Calculated properties

formula  case  method  remark  n-type Schottky barrier shift at the top interface with respect to the stoichiometric case [eV]
short-circuited TiN(111)/Hf₀.₅Zr₀.₅O₂(001)/TiN(111) capacitor with a polar Pca2_1 film and Ti-terminated electrodes  8 cation planes thick, ordered alloy, rock-salt TiN strained to fit the film, abrupt single-domain model, polarization counted from cubic fluorite, with V in place of all the outermost cations and 1/2 O added for each outermost cation at its top interface, polarized away from the top interface  r2SCAN+rVV10  not checked against measurements; some inner layers became distorted; sensitive to spin; the reference film became distorted at an interface  1.27